First-principles data

| crystal | space group | case | method | lattice parameter a [angstrom] | ⟨dNN⟩ (dopant site, 8-fold coordination) [angstrom] | change in cell volume per atom [%] |
|---|---|---|---|---|---|---|
| TiW2Mn | No. 216 | molybdenum on the manganese site, on 1 of 8 sublattice sites | r2SCAN meta-GGA | 6.167 | 2.704 | 1.129 |